DFT results

1. ordered ZnTe₀.₅Se₀.₅ (#156), selenium on the tellurium site (Se_Te), in the growth that favours it most: r2SCAN+rVV10 with HSE06 band edges formation energy (charge 0, Fermi level at VBM) -0.08 eV
2. tetragonal chalcocite (Cu2S), Er-for-Cu substitution: r2SCAN with HSE06 band edges (remark: further charges may be stable) photoluminescence linewidth at room temperature for recombination of a valence-band hole with the defect in charge state 0 0.22 eV
3. Sr₉Cu₂Zn₄O₁₄ (001) (#12), outermost layer Zn, subsurface O, from the bulk band edges: r2SCAN E_vac − E_CBM 2.01 eV
4. ThNI (#129), neodymium substitutional on thorium (Nd_Th), in the growth that favours it most: r2SCAN+rVV10 with HSE06 band edges formation energy (charge +3, Fermi level at VBM) -1.05 eV, formation energy (charge +2, Fermi level at VBM) -0.18 eV, formation energy (charge +1, Fermi level at VBM) 1.34 eV, formation energy (charge -1, Fermi level at VBM) 1.80 eV
5. Ca₂Al₂Sn₂O₉ (#60), tin on the calcium site (Sn_Ca): r2SCAN with HSE06 band edges (remark: further charges may be stable) transition level (2+/0) above Ev 3.03 eV, transition level (2+/0) below Ec 1.81 eV
6. Y₅Ru₂ (#15), dilute Cu dopant: r2SCAN (remark: it replaces Ru) E_sol at the solubility limit 0.21 eV, solute misfit volume 2.2 Å³ per solute atom
7. HfGe₂O₆ (#15): r2SCAN distance to the convex hull 63 meV per atom, cohesive energy 5.89 eV atom⁻¹, density 5.53 g cm⁻³, formation energy per atom including spin-orbit coupling -2.427 eV atom⁻¹
8. β-Ga₂O₃, neutral oxygen monovacancy (V_O) (on the site with bonds of Ga 1.83, Ga 1.94, Ga 1.94 Å), neutral charge state: r2SCAN (remark: this method missed its lab check) formation energy relative to ½ O₂(g) 4.88 eV
9. KLaTe₂ (#166), tellurium monovacancy (V_Te): r2SCAN+rVV10 with HSE06 band edges (remark: further charges may be stable) double donor level (2+/+) above Ev 1.32 eV, double donor level (2+/+) below Ec 0.89 eV
10. Mg(NO₃)₂ (111) (#205), outermost layer 3 O, subsurface N₃O₃: r2SCAN calculated surface band gap 3.91 eV
11. ordered In₀.₅Al₀.₅Sb (#122), antimony on the indium site (Sb_In): HSE06 (remark: further charges may be stable) double donor level (2+/+) above Ev 0.37 eV, double donor level (2+/+) below Ec 0.96 eV, donor level (+/0) above Ev 0.75 eV, donor ionization energy (+/0) 0.58 eV
12. Rb3BP2 (C2/c), (001) surface, ending in Rb over P: r2SCAN+rVV10 Rb surface-atom displacement along the outward normal, referenced to the slab center -0.14 angstrom
13. Cu2MgSiSe2S2 (Fmm2), N on S's site: r2SCAN with HSE06 band edges acceptor ionization energy (0/-) 0.14 eV, acceptor level (0/-) below Ec 2.27 eV
14. Y4Ti3GeO14 (R-3m), O vacancy, site 18h at 0.13 0.87 0.44: DD-RSH-CAM (remark: further charges may be stable) double donor level (2+/+) above Ev 4.18 eV, double donor level (2+/+) below Ec 1.52 eV, donor level (+/0) above Ev 4.62 eV, donor ionization energy (+/0) 1.08 eV
15. Ca₂ZrS₄ (010) (#55), outermost layer S, subsurface Ca, from the bulk band edges: r2SCAN E_vac − E_CBM 3.45 eV
16. CdSiAs₁.₂₅P₀.₇₅ (#122), configurationally random alloy: r2SCAN average first-neighbour Cd–As interatomic distance 2.64 angstrom, average first-neighbour Cd–P interatomic distance 2.58 angstrom, average first-neighbour Si–As interatomic distance 2.36 angstrom, average first-neighbour Si–P interatomic distance 2.27 angstrom